Calculated properties

With r2SCAN, we obtain for TaMo₃N₄ (101̄0) (No. 164) (12.3 Å slab) a surface energy per unit area of 2.25 J m⁻².